ωB97X-D3(BJ) predicts that gaseous MoO(CH3O)(OH)Br2 has a dipole moment of 2.74 D.
PBEsol on r2SCAN geometries gives the model's 2 Hf atoms bonded to six O and one N in the amorphous HfO2 in a stack of TaN(001)/a-HfO2/TaN(001) (+4.8 O/nm²) (remark: atoms' shifts narrowly missed their lab check; one small model of the interface; the stack has a lower, rebuilt form; the shift's zero is unsure by a few tenths of an eV; the frozen core made Hf's shifts 21% too large in test molecules) a mean initial-state Hf 4f binding-energy shift (relative to the mean line 3 to 5.5 Å from the metal in the amorphous HfO2) of -0.19 eV, a lowest initial-state Hf 4f binding-energy shift (relative to the mean line 3 to 5.5 Å from the metal in the amorphous HfO2) of -0.41 eV and a highest initial-state Hf 4f binding-energy shift (relative to the mean line 3 to 5.5 Å from the metal in the amorphous HfO2) of 0.03 eV.
scalar-relativistic Hartree-Fock predicts that a pair of neutral Fe and Ag atoms in vacuum (lowest-energy state found, zero impact parameter, as a function of c.m. collision energy) (remark: not checked against measurements) has a distance of closest approach (at 1000 eV) of 0.606 Å and a distance of closest approach (at 3000 eV) of 0.4301 Å.
ωB97M-V//ωB97X-D3(BJ) gives gaseous Pt(CO)(CNMe) (name: carbonyl(methyl isocyanide)platinum) (remark: not checked against measurements) an adiabatic electron affinity of 0.49 eV.
BEEF-vdW on rev-vdW-DF2 geometries gives an ordered monolayer of the phosphonic acid C11H25O3P (R-PO(OH)2 → RPO3H* + ½ H2, R = undecyl) on adsorbate-free Ru(0001) surface (molecular coverage 3.97 nm⁻², 1 per periodic cell) (remark: this kind of calculation missed its lab check; such changes were mostly too negative) a change in work function on coating of -2.30 eV.
scalar-relativistic r2SCAN gives an isolated pair of neutral V and Bi atoms (lowest electronic state found) a highest occupied orbital energy (1.3 Å apart) of -4.07 eV, a highest occupied orbital energy (1.4 Å apart) of -3.66 eV, a highest occupied orbital energy (1.5 Å apart) of -4.06 eV, a highest occupied orbital energy (1.6 Å apart) of -4.34 eV, a highest occupied orbital energy (1.8 Å apart) of -3.91 eV and a highest occupied orbital energy (2 Å apart) of -4.67 eV.
HSE06-D3(BJ)//r2SCAN+rVV10 predicts that the reaction O-H* + Hf(NEtMe)4 → O-Hf(NEtMe)3* + HNEtMe (Hf(NEtMe)4 = tetrakis(ethylmethylamido)hafnium) at a full inhibitor layer of (dimethylamino)trimethylsilane (bound by SiMe3(NMe2) + H* → SiC3H9* + C2H7N; 2.5 per nm²) on amorphous HfO2 with 6.7 OH per 100 Å² of surface (simulation cell cross-section 1.19 nm²) (remark: not checked against measurements; a surface atom is drawn up, over an unknown barrier; one patch of a glass that a learned potential made; other bonds change too) has a reaction energy (from the separated reactants to the separated products) of 0.50 eV.
ωB97X-D3(BJ) predicts that gaseous ZnCl(OMe)⁺ (doublet, cation of: chloro(methoxo)zinc) has a Zn-Cl distance of 2.041 Å, a Zn-O distance of 1.906 Å and a Cl-Zn-O angle of 179 degrees.